First-principles data

Task: estimate the transition-state theory on HSE06-D3(BJ)//r²SCAN+rVV10 result for the reaction HfCl4 → HfCl3* + Cl* at a full inhibitor layer of acetic acid (bound by AcOH + OH* → C2H3O2* + H2O; 6.7 per nm²), less one molecule per cell, on amorphous HfO2 with 6.7 OH/nm² (1.19 nm² supercell, gas pressure 10 Pa) (remark: not checked against measurements; one patch of a glass that a learned potential made; the product can fall back, so it assumes a further step that takes 1 s; with estimated vibrations).
Answer: log10 of the net rate per site in s⁻¹, ignoring competing reactions (150 °C) -15.5, log10 of the net rate per site in s⁻¹, ignoring competing reactions (250 °C) -12.4 and log10 of the net rate per site in s⁻¹, ignoring competing reactions (350 °C) -10.4

Q: What does r²SCAN ΔSCF on r²SCAN+rVV10 geometries give for a surface Zn atom (bonded to 3 O, and to N of the adsorbate; 0.2 Å above the adsorbate-free surface's top heavy atom) beside the adsorbed product of the step SiMe3(NMe2) → SiMe3* + NMe2* on wurtzite (B4) ZnO with a bare (10-10) surface (coverage = 0.75/nm2) (remark: its lab check passed, but had no case like this; the product may have lower forms)?
A: The core-level Zn 2p3/2 binding-energy shift (relative to the substrate's own line) is 0.80 eV, the initial-state part of the Zn 2p3/2 shift (relative to the substrate's own line) is 0.77 eV and the final-state (screening) part of the Zn 2p3/2 shift (relative to the substrate's own line) is 0.03 eV.

Task: estimate the HSE06 on r²SCAN+rVV10 geometries result for a free-standing (011) slab of polar orthorhombic (Pca21) ZrO2 with 8 cation layers (c-axis polarization, NH-for-O substitution on both sides of the slab (3 per side, cell area 38 Å²)) (remark: not checked against measurements; includes the effect of the field from its faces' net charge; it may have no barrier to the lower form; only metastable).
Answer: excess energy per surface area (mean of both faces, relative to the crystal and free NH3 and H2O at 0 K) 2.771 J/m² and energy relative to the bulk monoclinic (P21/c) phase and free NH3 and H2O at 0 K 880.6 meV per cation

Task: estimate the r²SCAN with HSE06 band edges + a hydrogenic model with r²SCAN's band mass result for a gold interstitial defect in rutile SnO2 (remark: a lower state may be missing; spin-orbit coupling matters here, and is left out; less sure for a partly filled d or f shell; the host's gap may be too narrow).
Answer: transition level above valence band (+1/0) 2.83 eV and transition level below conduction band (+1/0) 0.02 eV

Task: estimate the rev-vdW-DF2 result for the band of the C-H stretch of CH3 bonded to N (the lower in wavenumber of 2 such; 2 modes per cell) at the reacting site after the step N-H* + SiMe3(NMe2) → N-SiMe2(NMe2)* + CH4 on β-Si3N4(0001) with 6.0 NH2 and 6.0 NH per nm² (1.5 nm² cell) (remark: the product may have lower forms).
Answer: mean length of the stretching bonds 1.112 Å

Task: estimate the LDA result for wurtzite-structure GaN containing 25 at.% beryllium and 25 at.% silicon relative to total cations (zero external stress, random alloy modelled by one Ga24Be12Si12N48 SQS) (remark: the same calculation in HSE06 missed its lab check).
Answer: theoretical band gap (counting any defect levels) 2.85 eV

Task: estimate the r2SCAN result for monoclinic (P21/c) HfO2 with Mg on 6.25% of the cation sites and compensating vacancies on 3.12% of the O sites (clamped to the polar phase's (111) plane at +2% biaxial strain, in its own lowest orientation, one quasi-random Hf30Mg2O62 cell) (remark: not checked against measurements).
Answer: shortest edge of the pseudocubic cell 4.959 Å, middle edge of the pseudocubic cell 5.136 Å and longest edge of the pseudocubic cell 5.279 Å

Q: What does RPBE//r²SCAN+rVV10 give for the reaction Ni(CO)* + CO(g) → Ni(CO)2* at a top Ni atom (originally bonded to 5 Cl) on NiCl2(10-14) (1.44 nm² cell) (remark: not checked against measurements)?
A: The reaction energy of the ligand's uptake is 0.51 eV.